PET-OMat-S (machine-learned potential) run on PtGeSb (P21/c) finished: volume = 21.1 Å³ per atom